With MACE-MPA-0 (machine-learned potential), we obtain for Co8 Nb1 Ti3 in R3m (remark: without LO-TO splitting) a top zone-centre optical mode of 363 cm-1.

With SevenNet-l3i5 (machine-learned potential), we obtain for Mg4PdZn in C2/m (-1% uniaxial strain along [010]) (remark: doubtful: it relaxed to a cell whose proportions differ from the given one's by over 8%) a volume of 19 Å³ per atom.

With PBE, we obtain for BaCaRu2O6 in Imm2 a volume of 13 Å³ per atom.

Calculations on Hf1 N5 Nb2 Ti2 in R-3m (uniaxially strained by +1.2% along [11-20]) with PBEsol yield a c of 37.52 Å, a density ρ of 8.576 g/cc, a mean nearest-neighbour distance of 2.147 Å, a shortest center-to-vertex distance in the Hf coordination polyhedron of 2.204 Å, a longest center-to-vertex distance in the Hf coordination polyhedron of 2.213 Å and a mean transverse normal strain of -0.323 %.

With PBEsol, we obtain for Hg2 Se3 Sn4 Te3 in P2/m (P = 4 GPa) a calculated bandgap energy of 0.0 eV.

With PBE, we obtain for Ca1 Fe1 Nb1 O6 Pb1 in F-43m a formation energy from the elements of -2.0 eV/atom.

Calculations on Fe2 O5 Zr1 in Cmcm with PBE+U yield a largest local spin magnetic moment μ<sub>spin</sub> of 4.300 μB.

Calculations on B2 Fe1 Pd1 in Amm2 (+2.4% biaxial strain parallel to (001)) with PBE yield a magnetic moment of 0.4 μB per atom.

In experiments on unstrained HgTe (4-coordinated), the bulk modulus is 42.3 GPa. With PBEsol, we obtain for wurtzite HgTe in P6<sub>3</sub>mc (same cell size and shape as CdTe) a K<sub>0</sub> of 44 GPa.

Calculations on InGaNSb in Pmm2 with LAK yield a calculated bandgap energy of 0.0 eV.

With PBE+D3(BJ), we obtain for As2 Br1 I1 O2 in P4mm a volume of 19 Å³ per atom.

With SevenNet-0 (machine-learned potential), we obtain for O6 Pb1 Sn1 Ti2 in P4/mmm a volume of 12 Å³ per atom.